Simulation summary

ideal β-cristobalite BeF₂ / HSE06 / heat of formation: -3.4 eV per atom; vs experiment: formation enthalpy -242 kcal/mol (β-cristobalite type, 298 K)
ZrCr₃Cs₂O₁₂ in R32 / r2SCAN / heat of formation: -2.2 eV per atom